DFT results

Within r2SCAN+SOC, monoclinic Nb2Ta4C5 [C2/m] (remark: doubtful: it includes the strain energy of another functional's geometry) is found to have a heat of formation of -0.75 eV per atom. Ta10Ge7 [P-31m] was studied in hybrid DFT (HSE06) (remark: doubtful: it includes the strain energy of another functional's geometry), where its heat of formation equals -0.41 eV per atom. orthorhombic Al4GaAsSb4 [Imm2] was studied in hybrid DFT (HSE06), where its heat of formation equals -0.32 eV per atom. monoclinic SnAuAgSrS4 [C2] was studied in BEEF-vdW, where its heat of formation equals -0.79 eV per atom.